Calculated properties

## cubic perovskite yttrium orthoaluminate
revTPSS results
effective mass of electrons: 0.45 m0